## InGaZnO₄ (amorphous, low density, 4.75 g/cm³), In atom (bonded to 5 O at 2.08 to 2.18 Å), no defects, quench #5
r²SCAN results
remark: such values missed their lab check, which had only other elements; a learned potential made the glass
QCC C_Q for In-115: -210 MHz
ηQ: 0.66